Calculated properties

Task: estimate the PBEsol+DMFT result for a neutral Ba interstitial in Ba2TiNbO6 (Fm-3m) (30-atom cell).
Answer: largest lasting moment of a d shell in the paramagnet 0.278 μB and largest instantaneous moment of a d shell 1.553 μB

Q: What does PBEsol+DMFT give for Y6MnSn2 (P-62m)?
A: The largest lasting moment of a d shell in the paramagnet is 2.330 μB, the largest instantaneous moment of a d shell is 3.032 μB and the mass enhancement of the quasiparticles is 1.767.

Q: What does PBEsol+DMFT give for monoclinic W2VSe6 (Cm)?
A: The largest lasting moment of a d shell in the paramagnet is 0.436 μB, the largest instantaneous moment of a d shell is 1.860 μB and the mass enhancement of the quasiparticles is 1.292.

Q: What does PBEsol+DMFT give for a neutral vacant Sc site in hexagonal Sc3Zr3FeBi2 (P-62m) (27-atom cell)?
A: The largest lasting moment of a d shell in the paramagnet is 0.245 μB and the largest instantaneous moment of a d shell is 1.794 μB.

Q: What does PBEsol+DMFT give for Pt substituting for Si in Fe2Si (P-3m1) (1 in 12)?
A: The largest lasting moment of a d shell in the paramagnet is 2.302 μB and the largest instantaneous moment of a d shell is 2.579 μB.

Task: estimate the PBEsol+DMFT result for cubic Fe2CoGe (110) (F-43m) (4.0 Å film).
Answer: largest lasting moment of a d shell in the paramagnet 2.534 μB and largest instantaneous moment of a d shell 2.755 μB

Task: estimate the PBEsol+DMFT result for a neutral vacant Hf site in trigonal HfNi2As2 (P-3m1) (30-atom cell).
Answer: largest lasting moment of a d shell in the paramagnet 0.077 μB and largest instantaneous moment of a d shell 1.013 μB

Task: estimate the PBEsol+DMFT result for tetragonal ScMo2Al4 (101) (I4/mmm) (4.1 Å film).
Answer: largest lasting moment of a d shell in the paramagnet 0.098 μB, largest instantaneous moment of a d shell 1.784 μB and mass enhancement of the quasiparticles 1.040